Calculated properties

trigonal CaMgCo2Si2 (P-3m1) by vdW-DF2 -> N(E) within ~0.2 eV of E_F 0.580 states/eV per atom, spin polarisation in the vicinity of the Fermi level -16.80 %, largest on-site spin moment 0.324 μB
Ga4N2PSb (Amm2) by DFT-PBEsol -> N(E) within ~0.2 eV of E_F 0.160 states/eV per atom
tetragonal Rh3Ag2Cu2 (I4mm) by DFT (LDA) -> N(E) within ~0.2 eV of E_F 1.010 states/eV per atom
full-Heusler Co2FeSi by DFT (r2SCAN) -> N(E) within ~0.2 eV of E_F 0.180 states/eV per atom, Fermi velocity averaged over the Fermi surface 8.861 10⁵ m/s, G_H 123.8 GPa, E_VRH 314.1 GPa, elastic stiffness constant C11 339.6 GPa, elastic stiffness constant C12 169.2 GPa
cubic Ru (Pm-3n) by DFT (LDA) -> N(E) within ~0.2 eV of E_F 1.298 states/eV per atom
hexagonal BaFe2Si (P63/mmc) by hybrid DFT (HSE06) (remark: doubtful: the cell isn't fully relaxed) -> N(E) within ~0.2 eV of E_F 0.583 states/eV per atom, spin polarisation in the vicinity of the Fermi level -64.27 %, largest on-site spin moment 2.949 μB
YbFe2O4 (R-3m) by DFT (r2SCAN) (remark: 4f moments left out) -> N(E) within ~0.2 eV of E_F 0.243 states/eV per atom, spin polarisation in the vicinity of the Fermi level 68.66 %, largest on-site spin moment 4.054 μB
orthorhombic TiCoPtAl (Pmma), under uniaxial strain of +0.75% in the [010] direction by vdW-DF-C09 -> N(E) within ~0.2 eV of E_F 0.690 states/eV per atom
hexagonal Zr3Co2Cu3 (P-62m), under uniaxial strain of -1.5% in the [0001] direction by MS-PBEl -> N(E) within ~0.2 eV of E_F 0.837 states/eV per atom
LaIr2SnSi (I4mm) by hybrid DFT (HSE06) -> N(E) within ~0.2 eV of E_F 0.266 states/eV per atom
trigonal Ru7Rh2Ni (P3m1), under biaxial strain of -1.5% in the (0001) plane by MS-B86bl -> N(E) within ~0.2 eV of E_F 0.912 states/eV per atom
orthorhombic Mg5Sc3 (Cmmm) by DFT (LDA) -> N(E) within ~0.2 eV of E_F 0.908 states/eV per atom
rhombohedral Zr2IrRu3 (R-3m) by SCAN (remark: doubtful: the average over energy may be far from the value at the Fermi level itself, and can even change the other way) -> N(E) within ~0.2 eV of E_F 1.056 states/eV per atom
cubic Rh7Tl (Fm-3m) by WC -> N(E) within ~0.2 eV of E_F 1.155 states/eV per atom
tetragonal Mn2FePtPd2 (P4mm), under uniaxial strain of +3% in the [110] direction by DFT (r2SCAN) (remark: not the ground state) -> N(E) within ~0.2 eV of E_F 0.478 states/eV per atom, spin polarisation in the vicinity of the Fermi level -53.03 %, largest on-site spin moment 4.154 μB, energy relative to the unstrained structure 4.127 meV atom⁻¹, longitudinal stress in uniaxial tension (+) or compression (−) 2.456 GPa
CaMn2P2 (P-3m1) by DFT-PBEsol -> N(E) within ~0.2 eV of E_F 0.662 states/eV per atom, spin polarisation in the vicinity of the Fermi level 14.24 %, largest on-site spin moment 1.735 μB, MCA energy (positive for easy-axis anisotropy) -0.083 meV atom⁻¹, magneto-crystalline anisotropy energy (MAE) per volume (positive values favour an easy axis) -0.828 MJ/m³, orbital magnetic moment μ_L of the most magnetic species 0.009 μB
cubic AlLiF6 (Fm-3m) by DFT-PBEsol (remark: doubtful: a missing or small moment may come from starting with too little spin, or none) -> N(E) within ~0.2 eV of E_F 1.319 states/eV per atom
Ba4Se3 (C2/m), on the lattice of Sr4Se3 by optB86b-vdW -> N(E) within ~0.2 eV of E_F 0.623 states/eV per atom
tetragonal Lu3Ru2Al (P4/mmm), under biaxial strain of -1.2% in the (001) plane by DFT (r2SCAN) -> N(E) within ~0.2 eV of E_F 0.507 states/eV per atom, energy relative to the unstrained structure 3.651 meV atom⁻¹, average in-plane stress (tensile positive) -2.166 GPa
tetragonal Fe2CrCSn (P4/mmm), under biaxial strain of +1% in the (001) plane by DFT (r2SCAN) -> N(E) within ~0.2 eV of E_F 0.677 states/eV per atom, spin polarisation in the vicinity of the Fermi level -22.50 %, largest on-site spin moment 2.256 μB
monoclinic AuAl (P21/m), under uniaxial strain of +1.5% in the [001] direction, other dimensions fixed by r2SCAN+rVV10 -> N(E) within ~0.2 eV of E_F 0.225 states/eV per atom
hexagonal Zr4CdC2As (P-6m2) by r2SCAN+rVV10 -> N(E) within ~0.2 eV of E_F 0.529 states/eV per atom
tetragonal Cu3Co4Si (I4/mmm) by optPBE-vdW -> N(E) within ~0.2 eV of E_F 1.150 states/eV per atom, spin polarisation in the vicinity of the Fermi level -64.90 %, largest on-site spin moment 0.840 μB
A15 V3Sb by DFT-PBEsol (remark: doubtful: the average over energy may be far from the value at the Fermi level itself, and can even change the other way) -> N(E) within ~0.2 eV of E_F 0.623 states/eV per atom
hexagonal Ta4ZnPbC2 (P-6m2) by vdW-DF -> N(E) within ~0.2 eV of E_F 0.487 states/eV per atom
orthorhombic Sr2InBi5 (Cmmm), shear strain of +6.75% between the [100] and [010] directions by r2SCAN+SOC (remark: doubtful) -> N(E) within ~0.2 eV of E_F 0.558 states/eV per atom
orthorhombic Ba2ZnAl (Imm2), under biaxial strain of -0.75% in the (100) plane by optB88-vdW (remark: doubtful: the k-mesh, or the interpolation on it, may be too coarse) -> N(E) within ~0.2 eV of E_F 0.758 states/eV per atom, Fermi velocity averaged over the Fermi surface 3.638 10⁵ m/s, energy relative to the unstrained structure 0.971 meV atom⁻¹
tetragonal Mg5PdIn (P4/mmm) by HSEsol -> N(E) within ~0.2 eV of E_F 0.281 states/eV per atom
cubic Mg2Pd6B (Fm-3m), under uniaxial strain of +1.5% in the [110] direction by DFT (r2SCAN) -> N(E) within ~0.2 eV of E_F 0.289 states/eV per atom, energy relative to the unstrained structure 1.500 meV atom⁻¹, longitudinal stress in uniaxial tension (+) or compression (−) 2.174 GPa
tetragonal Rh4Co2In2BC (I4/mmm) by hybrid DFT (HSE06) -> N(E) within ~0.2 eV of E_F 0.279 states/eV per atom, spin polarisation in the vicinity of the Fermi level -45.06 %, largest on-site spin moment 1.835 μB
Rb2CsRuF6 (Fm-3m) by DFT-PBEsol (remark: doubtful: the average over energy may be far from the value at the Fermi level itself, and can even change the other way) -> N(E) within ~0.2 eV of E_F 0.812 states/eV per atom
rhombohedral SnSeHBr (R3m) by vdW-DF2 -> N(E) within ~0.2 eV of E_F 1.030 states/eV per atom, Fermi velocity averaged over the Fermi surface 2.555 10⁵ m/s